First-principles data

| compound | theory | remark | result |
|---|---|---|---|
| ZnO/Zn0.8125Cd0.1875O on ZnO(10−10) | HSE06 + SOC | this method failed a lab check: barrier for holes | valence band step from Zn0.8125Cd0.1875O to ZnO -0.0906 eV |
| GaN/Ga0.625Al0.375N on GaN(0001) | HSE06 + SOC | this method failed a lab check: barrier for holes | valence band step from Ga0.625Al0.375N to GaN 0.242 eV |
| GaP0.3125As0.6875/ZnTe0.375S0.625 on Ge(110) | HSE06 + SOC | - | valence band step from ZnTe0.375S0.625 to GaP0.3125As0.6875 0.424 eV; calculated Eg(GaAs0.6875P0.3125) 1.51 eV; calculated Eg(ZnS0.625Te0.375) 1.99 eV |
| InSb0.125As0.875/In0.25Al0.75As0.5625Sb0.4375 on In0.75Al0.25As(001) | HSE06 + SOC | - | valence band step from In0.25Al0.75As0.5625Sb0.4375 to InSb0.125As0.875 0.223 eV; calculated Eg(InAs0.875Sb0.125) 0.139 eV |
| PbTi0.75Hf0.25O3/SrSnO3 on BaHf0.25Ti0.75O3(001) | a dielectric-dependent hybrid + SOC | - | valence band step from SrSnO3 to PbTi0.75Hf0.25O3 1.62 eV; calculated Eg(PbHf0.25Ti0.75O3) 2.48 eV; calculated Eg(SrSnO3) 4.32 eV |
| Sn0.125Ge0.875/Si on Si0.875Sn0.125(110) | HSE06 + SOC | - | valence band step from Si to Sn0.125Ge0.875 1.01 eV; calculated Eg(Si) 0.936 eV |
| InAs/Al0.6875Ga0.3125As0.5625Sb0.4375 on InP(001) | HSE06 + SOC | - | valence band step from Al0.6875Ga0.3125As0.5625Sb0.4375 to InAs 0.0696 eV; calculated Eg(InAs) 0.319 eV |
| NaSb0.25Nb0.75O3/BaTiO3 on SrTiO3(001) | a dielectric-dependent hybrid + SOC | - | valence band step from BaTiO3 to NaSb0.25Nb0.75O3 -0.618 eV; calculated Eg(NaNb0.75Sb0.25O3) 3.75 eV; calculated Eg(BaTiO3) 3.20 eV |
| β-In0.25Al0.75GaO3/β-Al1.5In0.25Ga0.25O3 on β-In0.25Al0.75GaO3(010) | a dielectric-dependent hybrid + SOC | this method failed a lab check: barrier for holes | valence band step from β-Al1.5In0.25Ga0.25O3 to β-In0.25Al0.75GaO3 0.180 eV |
| In0.25Ga0.75N/GaN on GaN(0001) | HSE06 + SOC | this method failed a lab check: barrier for holes | valence band step from GaN to In0.25Ga0.75N 0.271 eV |
| β-Al0.5In0.25Ga1.25O3/β-Al1.5In0.25Ga0.25O3 on β-Ga2O3(001) | a dielectric-dependent hybrid + SOC | this method failed a lab check: barrier for holes | valence band step from β-Al1.5In0.25Ga0.25O3 to β-Al0.5In0.25Ga1.25O3 0.382 eV |
| In0.375Ga0.625N/In0.375Al0.625N on In0.375Ga0.625N(10−10) | HSE06 + SOC | this method failed a lab check: barrier for holes | valence band step from In0.375Al0.625N to In0.375Ga0.625N 0.200 eV |
| KTaO3/CaSnO3 on GdScO3(001) | a dielectric-dependent hybrid + SOC | - | valence band step from CaSnO3 to KTaO3 0.589 eV; calculated Eg(KTaO3) 3.80 eV; calculated Eg(CaSnO3) 4.95 eV |
| ZnO/Mg0.25Cd0.1875Zn0.5625O on Cd0.25Zn0.75O(10−10) | HSE06 + SOC | this method failed a lab check: barrier for holes | valence band step from Mg0.25Cd0.1875Zn0.5625O to ZnO 0.143 eV |
| β-Al0.5In0.25Ga1.25O3/β-Al1.5Ga0.5O3 on β-Al1.5In0.25Ga0.25O3(001) | a dielectric-dependent hybrid + SOC | this method failed a lab check: barrier for holes | valence band step from β-Al1.5Ga0.5O3 to β-Al0.5In0.25Ga1.25O3 0.370 eV |
| Ga0.1875Al0.8125N/GaN on Al0.5Ga0.5N(10−10) | HSE06 + SOC | this method failed a lab check: barrier for holes | valence band step from GaN to Ga0.1875Al0.8125N -0.685 eV |
| Ge/Hg0.25Zn0.75S0.5Te0.5 on GaAs0.8125Sb0.1875(110) | HSE06 + SOC | - | valence band step from Hg0.25Zn0.75S0.5Te0.5 to Ge 0.856 eV; calculated Eg(Ge) 0.429 eV; calculated Eg(Hg0.25Zn0.75S0.5Te0.5) 1.54 eV |
| β-Al0.25Ga1.75O3/β-AlGaO3 on β-AlGaO3(001) | a dielectric-dependent hybrid + SOC | this method failed a lab check: barrier for holes | valence band step from β-AlGaO3 to β-Al0.25Ga1.75O3 0.110 eV |
| β-In0.25Ga1.75O3/β-Al0.5In0.25Ga1.25O3 on β-Al0.5In0.25Ga1.25O3(001) | a dielectric-dependent hybrid + SOC | this method failed a lab check: barrier for holes | valence band step from β-Al0.5In0.25Ga1.25O3 to β-In0.25Ga1.75O3 -0.0513 eV |
| PbSn0.75Zr0.25O3/Ba0.5Sr0.5Zr0.25Hf0.75O3 on PbSn0.75Zr0.25O3(001) | a dielectric-dependent hybrid + SOC | - | valence band step from Ba0.5Sr0.5Zr0.25Hf0.75O3 to PbSn0.75Zr0.25O3 0.915 eV; calculated Eg(PbZr0.25Sn0.75O3) 3.79 eV; calculated Eg(Ba0.5Sr0.5Zr0.25Hf0.75O3) 5.88 eV |
| β-Ga2O3/β-Al0.5In0.25Ga1.25O3 on β-Al0.5In0.25Ga1.25O3(010) | a dielectric-dependent hybrid + SOC | this method failed a lab check: barrier for holes | valence band step from β-Al0.5In0.25Ga1.25O3 to β-Ga2O3 -0.0924 eV |
| InP0.6875As0.3125/Cd0.375Zn0.625Se on InP(110) | HSE06 + SOC | - | valence band step from Cd0.375Zn0.625Se to InP0.6875As0.3125 0.640 eV; calculated Eg(InAs0.3125P0.6875) 1.04 eV; calculated Eg(Zn0.625Cd0.375Se) 1.76 eV |
| β-Ga1.75Al0.25O3/β-AlGaO3 on β-Al0.5Ga1.5O3(−201) | a dielectric-dependent hybrid + SOC | this method failed a lab check: barrier for holes | valence band step from β-AlGaO3 to β-Ga1.75Al0.25O3 0.198 eV |
| Ca0.5Pb0.5Zr0.5Ge0.5O3/LaSc0.5Al0.5O3 on Ca0.5Pb0.5Zr0.5Ge0.5O3(001) | a dielectric-dependent hybrid + SOC | - | valence band step from LaSc0.5Al0.5O3 to Ca0.5Pb0.5Zr0.5Ge0.5O3 1.07 eV; calculated Eg(Ca0.5Pb0.5Zr0.5Ge0.5O3) 4.44 eV; calculated Eg(LaAl0.5Sc0.5O3) 6.38 eV |